Compound, Symmetry, Theory, Bulk modulus [GPa]
TlSbP2S6, No. 4, r2SCAN+rVV10, 22
YCuSi, No. 194, DFT-PBEsol, 104
Sr5Ta4O15, P-3c1, DFT-r2SCAN, 138
Zn4O3S, No. 160, DFT-r2SCAN, 120
Pd5Ga2Ge, No. 55, DFT-r2SCAN, 147
CaCu6O8, No. 225, r2SCAN+U, 137
CdWN2, No. 194, DFT-r2SCAN, 197
PtAs, P21/c, DFT-r2SCAN, 138
Hf3Rh, I-42m, DFT-PBEsol, 140
SrErCd4, No. 191, DFT-r2SCAN, 45
Na4NiO4, No. 2, r2SCAN+U, 59
NaAuGe, No. 44, DFT-r2SCAN, 61
HfCu6Al6, Immm, DFT-r2SCAN, 138
Cu7Ag, Pmmm, DFT-r2SCAN, 151
Rh7Pd6, No. 166, DFT-r2SCAN, 198
HfSiSe, P4/nmm, DFT-r2SCAN, 51